First-principles data

Formula  System  Theory  Initial-state Zr-N bond length for the ligand that is lost [angstrom]  Total WMBO to the leaving ligand  Relaxed force constant of the dissociating bond [N/m]  q_Bader(leaving ligand) in the reactant [e]  Electronic dissociation energy to frozen fragments [kJ mol⁻¹]
gas-phase reaction ZrH(NMe2)3 → ZrH(NMe2)2 + NMe2  -  PBE0-D3(BJ)  2.029  1.02  294  -0.56  407
gas-phase reaction Zr(NMe2)(OMe)3 → Zr(OMe)3 + NMe2  -  PBE0-D3(BJ)  2.045  0.93  289  -0.59  375
gas-phase reaction Zr(NHtBu)(OMe)3 → Zr(OMe)3 + NHtBu  -  PBE0-D3(BJ)  2.050  0.96  281  -0.60  411
gas-phase reaction ZrCl3(NC4H8) → ZrCl3 + NC4H8  NC4H8: pyrrolidino  PBE0-D3(BJ)  1.968  1.16  356  -0.43  404
gas-phase reaction ZrCp(NMe2)3 → ZrCp(NMe2)2 + NMe2  -  PBE0-D3(BJ)  2.066  0.90  258  -0.60  369
gas-phase reaction Zr(NMe2)3(NEtMe) → Zr(NMe2)3 + NEtMe  -  PBE0-D3(BJ)  2.048  0.95  270  -0.59  398
gas-phase reaction Zr(OMe)4(NH3) → Zr(OMe)4 + NH3  -  PBE0-D3(BJ)  2.458  0.28  73  0.07  94
the gas-phase reaction ZrF4(NH2Me) → ZrF4 + MeNH2  -  PBE0-D3(BJ)  2.437  0.30  84  0.09  129